When Ba$_2$CdSeO$_6$ (Fm$\bar{3}$m) is calculated with SCAN, the average volume per atom is 13.7 Å3/atom.
We ran PBEsol+D3 on Al$_3$PAs$_2$ (I$\bar{4}$m2) (under biaxial strain of -2% in the (001) plane) and found that its average volume per atom is 21.4 Å3/atom.
We ran DFT (PBEsol) on MgAgCu$_2$ (I4/mmm) (remark: without LO-TO splitting) and found that its highest-frequency Γ mode without LO–TO splitting is 285 cm-1.
We ran LAK on InSi$_5$ (P4/mmm) and found that its formation enthalpy is 0.74 eV atom⁻¹.
We ran HSE06 hybrid DFT on CuSnF$_6$ (P$\bar{1}$) (ε_[010] = -4.5%, uniaxial) and found that its lowest ω$_{opt}$(Γ) (< 0 if imaginary) is 93.98 cm-1.
When Cs$_2$CaTeS (Ima2) is calculated with HSE06 hybrid DFT, the average volume per atom is 44.6 Å3/atom.
When BaMgSe$_2$ (P6$_3$/mmc) is calculated with SG4 (remark: without LO-TO splitting), the highest-frequency Γ mode without LO–TO splitting is 275 cm-1.
We ran r2SCAN meta-GGA on InGa$_3$As$_2$Bi$_2$ (Amm2) (at the lattice parameters of InGa$_3$As$_2$Sb$_2$) and found that its mean nearest-neighbour distance is 2.545 Å and its mean distance between the bismuth site and the 4 closest atoms is 2.695 Å.
We ran r2SCAN+rVV10 on Zr$_3$Ge (Pm$\bar{3}$m) and found that its density of electronic states g(E) within roughly 0.2 eV on either side of the Fermi level is 0.958 states/eV per atom and its mean magnitude of the group velocity on the Fermi surface is 3.813 10⁵ m/s.
We ran r2SCAN+rVV10 on Zr$_2$SiAsTe$_2$ (P$\bar{4}$m2) and found that its density of electronic states g(E) within roughly 0.2 eV on either side of the Fermi level is 0.232 states/eV per atom.
We ran PET-MAD-S 1.6+D3(BJ) (machine-learned potential) on CaZn$_5$O$_6$ (P31m) and found that its C$_{44}$ is 32.90 GPa, its polycrystalline Poisson's ratio ν (Hill average) is 0.387, its v$_L$ (polycrystal) is 5.878 km/s, its aggregate shear-wave velocity V$_S$ is 2.521 km/s and its Debye temperature from elastic wave velocities is 366.1 K.
We ran revTPSS on Ge$_5$SSe$_3$Te (R3m) and found that its calculated band gap is 0.35 eV.
We ran HSE06 hybrid DFT on Sb$_3$Ga$_2$PAs$_4$ (Imm2) and found that its calculated band gap is 0.00 eV.
When MgZnSn2As4 (I-4) is calculated with HSE12s+SOC, the average volume per atom is 26.5 Å3/atom.
When Pt$_3$Te$_5$Se (R3) is calculated with DFT-LDA (remark: doubtful), the density of electronic states g(E) within roughly 0.2 eV on either side of the Fermi level is 0.433 states/eV per atom.
We ran r2SCAN meta-GGA on TaNbTe$_2$ (P$\bar{6}$2m) and found that its average volume per atom is 21.5 Å3/atom.